Calculated properties

[PBE+U] CoZnTi2O6 (space group P1): magnetic moment per atom = 0.3 μ_B/atom